Calculated properties

(Ba, W)-codoped t-HfO2 (P42/nmc) with dopants on 3.12% and 3.12% of cation sites, respectively, stress-free, one quasi-random Hf30BaWO64 cell
functional: r²SCAN+rVV10
remark: the tetragonal cell is distorted, and is tetragonal only on average
mean Born charge of barium: 2.87 e
mean Born charge of hafnium: 5.26 e
mean Born charge of tungsten: 6.37 e
mean Born charge of oxygen: -2.61 e